With PET-OMat-S (machine-learned potential), we obtain for Ba2CuAgSb2 (P-6m2) (1 + 1 superlattice) a B_0 of 41 GPa.

Calculations on Ca2CdZnS4 (calcium cadmium zinc sulfide) (Pmm2) with PET-MAD-S 1.6+D3(BJ) (machine-learned potential) yield a B_0 of 54 GPa.

With DFT-r2SCAN, we obtain for FeCoRuGe (iron cobalt ruthenium germanide) (F-43m) ((1,1) superlattice) a B_0 of 223 GPa.

With DFT-HSE06, we obtain for FrCdAs (francium cadmium arsenide) (P-6m2) a B_0 of 26 GPa.

With PET-MAD-S 1.6 (machine-learned potential), we obtain for V2CSn MAX phase (P6_3/mmc) a B_0 of 148 GPa.

With MACE-MPA-0 (machine-learned potential), we obtain for TaPt3 intermetallic (P-6m2) a B_0 of 227 GPa.

Calculations on Co2PtCu3 intermetallic (Amm2) with EAM (force field) yield a B_0 of 162 GPa.

With DFT-PBEsol, we obtain for ScAgCuIn (F-43m) a B_0 of 105 GPa.

With DFT-PBEsol, we obtain for Si2SnGe (P-4m2) ((1,1) superlattice) a B_0 of 69 GPa.

Calculations on Cd2SeS (P3m1) ((2,2) superlattice) with PET-OMAD-S (machine-learned potential) yield a B_0 of 55 GPa.

With EAM (force field), we obtain for Pt2Ag5Au5 (Pmmm) (1 + 1 superlattice) a B_0 of 152 GPa.

Calculations on Ag2Zn2InGa intermetallic (Pm) with MACE-MPA-0 (machine-learned potential) (remark: doubtful: it relaxed to a cell whose proportions differ from the given one's by over 8%) yield a B_0 of 60 GPa.

Calculations on HfRh2AsP (P3m1) ((1,1) superlattice) with PET-OMat-S (machine-learned potential) yield a B_0 of 159 GPa.

Calculations on LaCuHgAu intermetallic (C2/m) ((2,2) superlattice) with PET-MAD-S 1.6 (machine-learned potential) yield a B_0 of 72 GPa.

When HfB2 (P6/mmm) is measured, the bulk modulus is 210 GPa (298 K, derived from measured Young's and shear moduli; common value for TiB2, ZrB2 and HfB2). With optB88-vdW, we obtain for AlB2-type HfB2 (P6/mmm) a B_0 of 252 GPa.

Calculations on NbCuNi intermetallic (Pma2) ((2,2) superlattice) with SevenNet-l3i5 (machine-learned potential) yield a B_0 of 163 GPa.

Experiment gives Au (fcc, Fm-3m) a bulk modulus of 171 GPa (298 K, from elastic constants). With DFT-r2SCAN, we obtain for 2H-Au a B_0 of 151 GPa.

With PET-MAD-S 1.6 (machine-learned potential), we obtain for CuInSeS (Pm) ((2,2) superlattice) a B_0 of 64 GPa.

Calculations on LiCo2Si (Fm-3m) with DFT-PBEsol yield a B_0 of 191 GPa.

Calculations on CuBSeS (P-4) ((2,2) superlattice) with SevenNet-0+D3(BJ) (machine-learned potential) yield a B_0 of 106 GPa.

With PET-OMat-S (machine-learned potential), we obtain for CoNiPdInSb (Pmm2) ((1,1) superlattice) a B_0 of 124 GPa.

Calculations on NbMoAs2 (Imm2) (1 + 1 superlattice) with PET-MAD-S 1.6 (machine-learned potential) yield a B_0 of 162 GPa.

Calculations on NbTiWCo intermetallic (P4mm) with PET-OMat-S (machine-learned potential) yield a B_0 of 184 GPa.

With PET-MAD-S 1.6 (machine-learned potential), we obtain for Ba2AlGaSn2H2 (P3m1) (1 + 1 superlattice) a B_0 of 42 GPa.

Calculations on Zn2C (zinc carbide) (Fm-3m) with DFT (LDA) yield a B_0 of 167 GPa.

With MACE-MPA-0 (machine-learned potential), we obtain for BaSr2Mg intermetallic (P4mm) a B_0 of 15 GPa.

Calculations on HfTiCr4 intermetallic (F-43m) ((1,1) superlattice) with DFT-r2SCAN yield a B_0 of 207 GPa.

Calculations on K2ScInO4 (potassium scandium indium oxide) (P-6m2) ((2,2) superlattice) with SevenNet-0 (machine-learned potential) yield a B_0 of 91 GPa.

Calculations on Sr3Ca3Sn2O (P-3m1) (2 + 2 superlattice) with MACE-MPA-0 (machine-learned potential) yield a B_0 of 32 GPa.

With PET-OMAD-S (machine-learned potential), we obtain for Ba3STe2 (P-3m1) a B_0 of 34 GPa.

With rVV10, we obtain for HfVTe4 (hafnium vanadium telluride) (P-3m1) ((1,1) superlattice) a B_0 of 33 GPa.

With PET-OMat-S (machine-learned potential), we obtain for Na2SrSeS (P3m1) ((1,1) superlattice) a B_0 of 33 GPa.